Compound & Symmetry & System & Functional & Remark & Result \\
\hline
tetragonal ordered Sn₀.₅Ge₀.₅O₂ & P4̄2₁m & (100) facet, 4.6 Å thick layer & DFT (PBE) & doubtful: it includes the strain energy of another functional's geometry & specific surface energy 0.79 J/m² \\
monoclinic Mg₂CdZnS₄ & Pm & - & DFT-LDA & - & heat of formation -1.13 eV per atom \\
ordered Sn₀.₅Ge₀.₂₅Si₀.₂₅ & - & (010) thin film, ≈8-Å-thick layer with the outermost Ge substituted by Pb, indices in the ordered crystal's lattice basis & DFT-LDA & - & calculated bandgap energy 0.00 eV \\
orthorhombic WP₂ & Cmc2₁ & (010) facet, 22.2 Å thick layer & DFT-LDA & - & electronic density of states near the Fermi level (within about 0.2 eV) 0.289 states/eV per atom \\